DFT results

| crystal | case | method | remark | segregation energy relative to a substitutional site in bulk CuAl₂ (negative = favorable segregation) [eV] |
|---|---|---|---|---|
| Sn_Al at the (112)[11̄0] symmetric tilt grain boundary in θ-CuAl₂ | substituting for Al 3.1 Å from the boundary plane, one solute atom per 0.83 nm² | r2SCAN | not checked against measurements | 0.01 |